Computed values

Formula; Symmetry; Case; Method; Remark; ΔE_sub [eV]
monoclinic Pb2CdSnSe4; P2/m, No. 10; aluminum at the cadmium position (Al_{Cd}), 1-in-4 replacement; GGA-PBEsol; -; 0.18
trigonal Sn5Ge7; P3m1, No. 156; boron at the germanium position (B_{Ge}) (site 1 of 7), 1-in-21 replacement; r²SCAN; doubtful; 1.72
Ag2HfCl6; -; Zn substituting for Ag in a sheet, 1 in 8; HSE; doubtful: it includes the strain energy of another functional's geometry; 0.74
tetragonal FePd6In; P4/mmm, No. 123; nickel at the iron position (Ni_{Fe}), 1-in-4 replacement; GGA-PBEsol; -; 0.59
triclinic In4N2PAs; P1, No. 1; sulfur at the nitrogen position (S_{N}) (site 1 of 2), 1-in-8 replacement; vdW-DF-cx; doubtful: it includes the strain energy of another functional's geometry; -1.90
rhombohedral Ti4Ni3; R-3, No. 148; tungsten at the titanium position (W_{Ti}) (site 1 of 3), 1-in-16 replacement; r²SCAN; -; -0.43
rhombohedral Lu2C3N6; R32, No. 155; phosphorus at the nitrogen position (P_{N}), 1-in-24 replacement; r²SCAN; -; 2.15
monoclinic ScAgP2O7; C2, No. 5; arsenic at the phosphorus position (As_{P}), 1-in-6 replacement; PET-OMat-S (machine-learned potential); -; 3.86